alpha-quartz silica in P3221, S-Zr pair (S_O–Zr_Si), charge +2; DFT (r2SCAN); Bader charge of Si (one atom 4.9 Å from the defect's centre): 3.21 e; Bader charge of Si (one atom 5.2 Å from the defect's centre): 3.23 e